| crystal | space group | method | remark | E_form [eV atom⁻¹] | experiment |
|---|---|---|---|---|---|
| MnPt5Co6 | Cmmm | DFT-r2SCAN | doubtful: it includes the strain energy of another functional's geometry | -0.1 | - |
| In3Ga4P6As | R3m | MACE-MPA-0 (machine-learned potential) | - | -0.3 | - |
| trigonal Co₄TaW | P3̄m1 | DFT-HSE06 | - | 0.5 | - |
| trigonal CuInO₅Sc₂ | P3m1 | MS2 | doubtful: it includes the strain energy of another functional's geometry | -2.3 | - |
| orthorhombic InS₂Y | Cmme | DFT-r2SCAN | doubtful: it includes the strain energy of another functional's geometry | -1.4 | - |
| monoclinic Te₂Tl | C2/m | RPA@r2SCAN | doubtful: it includes the strain energy of another functional's geometry | -0.1 | - |
| hexagonal ReS₂Se₂W | P6̄m2 | rev-vdW-DF2 | - | -0.5 | - |
| L12 GeNi₃ | - | RPA@PBEsol | doubtful: it includes the strain energy of another functional's geometry | -0.3 | formation enthalpy = -117 kJ/mol |